Simulation summary

## adsorbed Ir monomer on compressively strained Cu(100) (1.5%, biaxial)
transition-state theory on r2SCAN+rVV10 results
remark: not checked against measurements; the prefactor is assumed, and may be tenfold off
rate per path of the adatom exchange mechanism with a surface-layer atom at 25 °C: 0.0036 s⁻¹
rate per path of the adatom exchange mechanism with a surface-layer atom at 100 °C: 3.6 s⁻¹
rate per path of the adatom exchange mechanism with a surface-layer atom at 250 °C: 9400 s⁻¹
rate per path of the adatom exchange mechanism with a surface-layer atom at 400 °C: 740000 s⁻¹